First-principles data

MoFeCoSi (F-43m) by BEEF-vdW → elastic modulus C12 200.5 GPa, elastic modulus C44 105.9 GPa, maximum local spin moment 1.252 μB, VRH Poisson's ratio 0.352, longitudinal sound speed in the polycrystalline material 6.402 km/s, aggregate shear-wave velocity V_S 3.057 km/s
AgCo₄CuNi₆ (I4/mmm, no. 139) by DFT (PBEsol) → E_f 0.06 eV atom⁻¹
As₃GaIn₃Sb (Amm2, no. 38) by hybrid DFT (HSE06) → atomic volume 28.6 A^3/atom
Al₂InNSb₂ (Cm, no. 8) by DFT (PBEsol) → atomic volume 22.2 A^3/atom
Ba₂O₆TiZr (Fm3̄m, no. 225), uniaxial ε_[111] = +1.5%, ε_⊥ = 0 by TM → energy relative to the unstrained structure 2.674 meV per atom, uniaxial normal stress (compression negative) 4.398 GPa
Cd₄HgSeTe₄ (I4̄, no. 82), +1.2% [110] uniaxial strain by hybrid DFT (HSE06) → unit-cell parameter c 6.438 Å, ρ_calc 6.038 g/cm3, average nearest-neighbor distance 2.760 Å, min. Se–1NN distance 2.682 Å, maximum first-shell Se–neighbour separation r_max 2.685 Å, mean transverse strain ε_trans -0.431 %
Ba₄Ge₃O₁₀ (I4/mmm, no. 139), -1.5% [110] uniaxial strain by rigid-ion Morse (force field) → wavenumber of the lowest-lying optical phonon at the Brillouin zone centre (negative if imaginary) 61.49 cm-1
LaPtYZn (Amm2, no. 38) by DFT (PBEsol) → atomic volume 23.6 A^3/atom